Computed values

## InGe3C3N (Pm)
HSE results
theoretical band gap: 2.70 eV

## CrNb(P$_2$O$_7$)$_2$(001) surface (P1)
r2SCAN+U results
surface energy: 1.13 J/m²

## Mg$_3$CdO$_4$ (Cmmm)
HSE results
magnetic moment: 0.00 μB per atom

## HfZr$_7$ (Immm)
r²SCAN results
volume: 23.1 Å³ per atom

## RuTeSe (P2$_1$3)
HSE results
theoretical band gap: 1.20 eV

## MgSc$_2$S$_3$ (P-3m1)
linear response in r2SCAN results
electron-phonon coupling λ: 0.57

## CuHgMn$_2$O$_6$ (C2/m)
HSE06, on the structure from r2SCAN+U, of the electrons alone, at long wavelengths results
birefringence: 0.530
refractive index: 2.206

## RuSi$_2$ (Cmce)
Boltzmann equation in r2SCAN results
share of the lattice thermal conductivity that is tunnelling between modes at 300 K by the Boltzmann equation in r2SCAN: 2.38 %
ratio of the best direction's lattice thermal conductivity to the worst's at 300 K by the Boltzmann equation in r2SCAN: 1.14
lattice thermal conductivity in its worst direction at 300 K by the Boltzmann equation in r2SCAN: 18.79 W/(m K)
mean width of the phonons, as a share of their frequency, at 300 K by the Boltzmann equation in r2SCAN: 0.38 %
mean lattice thermal conductivity at 300 K by the Boltzmann equation in r2SCAN: 19.93 W/(m K)

## Nd$_3$Ag$_4$Sn$_4$ (Immm)
r²SCAN results
shear modulus: 43 GPa
Young's modulus: 109 GPa

## Sr$_3$P$_{14}$ (P2$_1$/c)
r²SCAN results
lattice thermal conductivity in its best direction at 300 K by the Boltzmann equation in r2SCAN: 0.72 W/(m K)

## Al2HfO5 (Cmcm)
PBE0, of the electrons alone, at long wavelengths results
birefringence: 0.068
refractive index: 1.796

## Ta$_4$AlC$_2$ (Cmcm)
r²SCAN results
magnetic moment: 0.00 μB per atom

## tetragonal BaO$_2$ (I4/mmm)
PBEsol, with the gap widened to HSE06's results
electronic permittivity with the gap widened to HSE06's: 3.2
static permittivity with the gap widened to HSE06's: 18.7

## ZrNi$_2$Zn$_3$ (Imm2)
r²SCAN results
density: 8.15 g/cm³
energy above competing phases: 21 meV/atom
cohesive energy: 3.57 eV/atom
states at Fermi level: 0.24 per eV per atom

## BaMg$_2$S$_3$ (Immm)
r²SCAN results
shear modulus: 33 GPa
Young's modulus: 83 GPa

## orthorhombic PbO
r2SCAN+rVV10 results
lattice thermal conductivity in its best direction at 300 K by the Boltzmann equation in r2SCAN: 7.22 W/(m K)

## ZnBeTe$_2$ (I-42d), temperature: 600, bands: hse06, carriers: electrons, doping: 19
r2SCAN's bands fitted to HSE06's (with spin-orbit coupling) results
band gap of the bands used, in HSE06 with spin-orbit coupling: 2.47 eV

## Nd$_2$Rh$_2$Pd$_4$B(201) surface (P4/mmm)
r²SCAN results
surface energy: 1.79 J/m²

## Th$_2$Hg$_3$Sn$_3$ (Pmmm), spin-orbit: if heavy
the bands' velocities (r2SCAN, with PBEsol's spin-orbit correction) results
plasma energy in r2SCAN: 4.98 eV

## HoZnAsO (P4/nmm)
HSE results
remark: 4f levels left out
theoretical least direct gap: 1.77 eV

## ZnBeO2 (I-42d)
strained cells' levels (r2SCAN, without spin-orbit coupling) results
holes' deformation potential: 0.4 eV

## Al$_4$GeO$_8$ (C2/m), temperature: 300, grain: 20
Boltzmann equation in PET-MAD, on a structure that the potential relaxed and DFT didn't results
mean lattice thermal conductivity at 300 K by the Boltzmann equation in a learned potential: 26.49 W/(m K)
lattice thermal conductivity in its best direction at 300 K by the Boltzmann equation in a learned potential: 41.27 W/(m K)
lattice thermal conductivity in its worst direction at 300 K by the Boltzmann equation in a learned potential: 15.60 W/(m K)
ratio of the best direction's lattice thermal conductivity to the worst's at 300 K by the Boltzmann equation in a learned potential: 2.65
mean lattice thermal conductivity with one isotope of each element at 300 K by the Boltzmann equation in a learned potential: 26.87 W/(m K)
mean width of the phonons, as a share of their frequency, at 300 K by the Boltzmann equation in a learned potential: 0.87 %

## NaZr$_3$Te$_6$ (P-31m), spin-orbit: if heavy
the bands' velocities (r2SCAN, with PBEsol's spin-orbit correction) results
plasma energy in r2SCAN: 2.40 eV

## LaYIn$_6$(113) surface (P4/mmm)
r²SCAN results
surface energy: 0.79 J/m²

## Mn$_3$Co$_4$Ge (Im-3m)
r²SCAN results
magnetic moment: 1.63 μB per atom

## CuZn$_2$InS$_4$ (Pmn2$_1$)
r²SCAN results
density: 4.45 g/cm³
energy above competing phases: 8 meV/atom
cohesive energy: 3.43 eV/atom

## V$_6$RhCu(312) surface (Pm-3)
r²SCAN results
work function: 4.09 eV

## Pb$_2$UO$_2$(PO$_4$)$_2$ (P-1)
r²SCAN results
lattice thermal conductivity along a at 300 K by the Boltzmann equation in r2SCAN: 1.27 W/(m K)
lattice thermal conductivity along b at 300 K by the Boltzmann equation in r2SCAN: 0.95 W/(m K)
lattice thermal conductivity along c at 300 K by the Boltzmann equation in r2SCAN: 0.95 W/(m K)
free path beyond which half of the heat is carried at 300 K by the Boltzmann equation in r2SCAN: 16.4 nm
mean lattice thermal conductivity with one isotope of each element at 300 K by the Boltzmann equation in r2SCAN: 1.05 W/(m K)
share of the heat-carrying phonons' scattering that is by four-phonon collisions at 300 K by the Boltzmann equation in r2SCAN: 16.5 %

## Mn$_2$TaSe$_6$ (C2/m)
r²SCAN results
largest atomic moment: 3.63 μB
magnetisation: 0.41 T
size of the spin polarisation at Fermi level: 86 %
lead of parallel spins over the best other order: 26 meV per magnetic atom

## Er$_7$FeI$_{12}$ (R-3)
r²SCAN results
formation energy: -1.35 eV per atom

## Ge2SiAs3 (C2/m)
r2SCAN with spin-orbit coupling results
inversion energy by r2SCAN (negative if inverted): 1.09 eV

## Ag$_3$Bi$_4$O$_{12}$ (Im-3)
r2SCAN+rVV10 results
volume: 14.5 Å³ per atom